Compound & System & Method & Remark & Ionization rate constant K$_{iz}$ for Maxwellian electrons at T$_e$ = 2 eV [m³/s] & Ionization rate constant K$_{iz}$ for Maxwellian electrons at T$_e$ = 3 eV [m³/s] & Ionization rate constant K$_{iz}$ for Maxwellian electrons at T$_e$ = 5 eV [m³/s] & Ionization rate constant K$_{iz}$ for Maxwellian electrons at T$_e$ = 10 eV [m³/s] \\
\hline
gaseous InMe2(SiMe3) & name: dimethyl(trimethylsilyl)indium & binary-encounter-Bethe (BEB) theory on Hartree-Fock orbitals with an ωB97M-V threshold & not checked against measurements & 8.1e-16 & 5.5e-15 & 3.2e-14 & 1.6e-13 \\
gaseous La(OH)2 & name: dihydroxolanthanum & binary-encounter-Bethe (BEB) theory on Hartree-Fock orbitals with an ωB97M-V threshold & not checked against measurements; Hartree-Fock's electronic state may differ from DFT's & 4.6e-15 & 1.4e-14 & 3.9e-14 & 1.1e-13 \\
gaseous AuMe & name: methylgold & binary-encounter-Bethe (BEB) theory on Hartree-Fock orbitals with an ωB97M-V threshold & not checked against measurements; Hartree-Fock's electronic state may differ from DFT's & 2.8e-16 & 2.2e-15 & 1.3e-14 & 6.7e-14 \\
gaseous C6H5Br & name: bromobenzene & binary-encounter-Bethe (BEB) theory on Hartree-Fock orbitals with an ωB97M-V threshold & not checked against measurements & 5.4e-16 & 3.9e-15 & 2.3e-14 & 1.1e-13 \\
gaseous Sn(OtBu)4 & name: tetrakis(tert-butoxo)tin & binary-encounter-Bethe (BEB) theory on Hartree-Fock orbitals with an ωB97M-V threshold & not checked against measurements & 7.2e-16 & 6.7e-15 & 5.1e-14 & 3e-13 \\
gaseous IrOCl3 & name: trichlorooxoiridium & binary-encounter-Bethe (BEB) theory on Hartree-Fock orbitals with an ωB97M-V threshold & not checked against measurements; Hartree-Fock's electronic state may differ from DFT's & 2.3e-16 & 2.2e-15 & 1.6e-14 & 9.1e-14 \\
gaseous ZnMe2(PH3) & name: dimethyl(phosphine)zinc & binary-encounter-Bethe (BEB) theory on Hartree-Fock orbitals with an ωB97M-V threshold & not checked against measurements & 4.1e-16 & 3.2e-15 & 2e-14 & 1e-13 \\
gaseous ZrHF3 & name: trifluorohydridozirconium & binary-encounter-Bethe (BEB) theory on Hartree-Fock orbitals with an ωB97M-V threshold & not checked against measurements; Hartree-Fock's electronic state may differ from DFT's & 4.9e-17 & 5.3e-16 & 4.6e-15 & 3.1e-14 \\
gaseous Fe(O2CH) & name: (formato)iron & binary-encounter-Bethe (BEB) theory on Hartree-Fock orbitals with an ωB97M-V threshold & not checked against measurements; Hartree-Fock's electronic state may differ from DFT's; a ground state's spin is unsure & 4.9e-16 & 2.5e-15 & 1.2e-14 & 5.2e-14 \\
gaseous Ga(OH) & name: hydroxogallium & binary-encounter-Bethe (BEB) theory on Hartree-Fock orbitals with an ωB97M-V threshold & not checked against measurements & 1.8e-16 & 1.3e-15 & 7.6e-15 & 3.6e-14 \\
gaseous Cu(OiPr) & name: isopropoxocopper & binary-encounter-Bethe (BEB) theory on Hartree-Fock orbitals with an ωB97M-V threshold & not checked against measurements; Hartree-Fock's electronic state may differ from DFT's & 4.7e-16 & 3e-15 & 1.7e-14 & 8.2e-14 \\
gaseous PH(NHMe)2 & name: bis(methylamino)phosphine & binary-encounter-Bethe (BEB) theory on Hartree-Fock orbitals with an ωB97M-V threshold & not checked against measurements & 5.2e-16 & 3.5e-15 & 2e-14 & 1e-13 \\
gaseous GeHMe2 & name: hydridodimethylgermanium & binary-encounter-Bethe (BEB) theory on Hartree-Fock orbitals with an ωB97M-V threshold & not checked against measurements & 5.4e-16 & 3.2e-15 & 1.7e-14 & 7.8e-14 \\
gaseous Mo(CO)5(PF3) & name: pentacarbonyl(trifluorophosphine)molybdenum & binary-encounter-Bethe (BEB) theory on Hartree-Fock orbitals with an ωB97M-V threshold & not checked against measurements; its ionization threshold is unsure; Hartree-Fock's electronic state may differ from DFT's & 5.9e-16 & 3.8e-15 & 2.2e-14 & 1.2e-13 \\
gaseous MgHCl & name: chlorohydridomagnesium & binary-encounter-Bethe (BEB) theory on Hartree-Fock orbitals with an ωB97M-V threshold & not checked against measurements & 1.9e-16 & 1.7e-15 & 1.1e-14 & 5.4e-14 \\
gaseous Sn(OH)(dmap) & name: (1-dimethylamino-2-propoxo)(hydroxo)tin & binary-encounter-Bethe (BEB) theory on Hartree-Fock orbitals with an ωB97M-V threshold & not checked against measurements & 6.2e-16 & 4.4e-15 & 2.7e-14 & 1.4e-13 \\
gaseous H2SO4 & name: sulfuric acid & binary-encounter-Bethe (BEB) theory on Hartree-Fock orbitals with an ωB97M-V threshold & not checked against measurements & 3.2e-17 & 4.4e-16 & 4.5e-15 & 3.4e-14 \\
gaseous Fe(CO)4(NCMe) & name: (acetonitrile)tetracarbonyliron & binary-encounter-Bethe (BEB) theory on Hartree-Fock orbitals with an ωB97M-V threshold & not checked against measurements; its ionization threshold is unsure; Hartree-Fock's electronic state may differ from DFT's & 7.6e-16 & 3.9e-15 & 2e-14 & 1.1e-13 \\
gaseous Mo(NtBu)2Cl2 & name: bis(tert-butylimido)dichloromolybdenum & binary-encounter-Bethe (BEB) theory on Hartree-Fock orbitals with an ωB97M-V threshold & not checked against measurements; Hartree-Fock's electronic state may differ from DFT's & 5.5e-16 & 5e-15 & 3.7e-14 & 2.1e-13 \\
gaseous Mo(NtBu)Cl & name: (tert-butylimido)chloromolybdenum & binary-encounter-Bethe (BEB) theory on Hartree-Fock orbitals with an ωB97M-V threshold & not checked against measurements; Hartree-Fock's electronic state may differ from DFT's & 5.7e-16 & 4.2e-15 & 2.6e-14 & 1.4e-13 \\
gaseous S(O)H2 & name: dihydridooxosulfur & binary-encounter-Bethe (BEB) theory on Hartree-Fock orbitals with an ωB97M-V threshold & not checked against measurements & 1.1e-16 & 9.2e-16 & 6.2e-15 & 3.4e-14 \\
gaseous SCl & name: sulfur monochloride & binary-encounter-Bethe (BEB) theory on Hartree-Fock orbitals with an ωB97M-V threshold & not checked against measurements & 1.8e-16 & 1.5e-15 & 9.5e-15 & 4.8e-14 \\
gaseous GeH(NH2) & name: amidohydridogermanium & binary-encounter-Bethe (BEB) theory on Hartree-Fock orbitals with an ωB97M-V threshold & not checked against measurements & 3.8e-16 & 2.5e-15 & 1.3e-14 & 5.8e-14 \\
gaseous MnOBr & name: bromooxomanganese & binary-encounter-Bethe (BEB) theory on Hartree-Fock orbitals with an ωB97M-V threshold & not checked against measurements; its ionization threshold is unsure; Hartree-Fock's electronic state may differ from DFT's; spin-contaminated & 2.2e-16 & 1.9e-15 & 1.2e-14 & 6.1e-14 \\
gaseous SCl3 & name: sulfur trichloride & binary-encounter-Bethe (BEB) theory on Hartree-Fock orbitals with an ωB97M-V threshold & not checked against measurements & 2.3e-16 & 2.1e-15 & 1.5e-14 & 8.4e-14 \\
gaseous Ta(NEt)F3 & name: (ethylimido)trifluorotantalum & binary-encounter-Bethe (BEB) theory on Hartree-Fock orbitals with an ωB97M-V threshold & not checked against measurements; Hartree-Fock's electronic state may differ from DFT's & 2.3e-16 & 1.9e-15 & 1.3e-14 & 7.5e-14 \\
gaseous InCl(OH) & name: chloro(hydroxo)indium & binary-encounter-Bethe (BEB) theory on Hartree-Fock orbitals with an ωB97M-V threshold & not checked against measurements & 2.3e-16 & 1.8e-15 & 1.2e-14 & 6e-14 \\
gaseous GaCl3(NCMe) & name: (acetonitrile)trichlorogallium & binary-encounter-Bethe (BEB) theory on Hartree-Fock orbitals with an ωB97M-V threshold & not checked against measurements & 3e-16 & 2.9e-15 & 2.1e-14 & 1.2e-13 \\
gaseous SnH3(SiH3) & name: trihydrido(silyl)tin & binary-encounter-Bethe (BEB) theory on Hartree-Fock orbitals with an ωB97M-V threshold & not checked against measurements & 2.9e-16 & 2.5e-15 & 1.6e-14 & 7.9e-14 \\
gaseous ReO3(OMe) & name: methoxotrioxorhenium & binary-encounter-Bethe (BEB) theory on Hartree-Fock orbitals with an ωB97M-V threshold & not checked against measurements; Hartree-Fock's electronic state may differ from DFT's & 6e-17 & 7.8e-16 & 7.5e-15 & 5.3e-14 \\
gaseous GeH3(NHtBu) & name: (tert-butylamino)germane & binary-encounter-Bethe (BEB) theory on Hartree-Fock orbitals with an ωB97M-V threshold & not checked against measurements & 4e-16 & 3.1e-15 & 2.1e-14 & 1.1e-13 \\
gaseous SiHCl2 & name: dichlorosilyl radical & binary-encounter-Bethe (BEB) theory on Hartree-Fock orbitals with an ωB97M-V threshold & not checked against measurements & 2.5e-16 & 2e-15 & 1.3e-14 & 6.8e-14 \\